Simulation summary

r2SCAN (on a learned potential's structures, which DFT didn't relax again where its forces were small, with any size correction from that potential's own relaxations) gives AlSiO3 (P-31m) an interstitial Cu migration barrier along the lowest-energy path of 0.126 eV. DFT-r2SCAN predicts that Ba3In2O5Cl2 (I4/mmm) has an E_f of -2.5 eV atom⁻¹. DFT-r2SCAN predicts that Y2CdGe2(110) (P4/mbm, no. 127) has an E_surf of 1.2 J/m2. DFT-r2SCAN predicts that HfMnSb2 (P-3m1, no. 164) has a maximum on-site magnetic moment of 4.07 μ_B, a magnetization of 0.53 T, a Fermi-level spin polarization magnitude of 10 % and a min(E_non-FM) − E_FM of 17 meV per magnetic atom.